## Cs₂SrSnGeSe₄ (No. 8)
DFT-HSE06 results
remark: doubtful: it includes the strain energy of another functional's geometry
energy of mixing from Cs2SrSn2Se4 and Cs2SrGe2Se4 in the C2/m structure: -3.569 meV/atom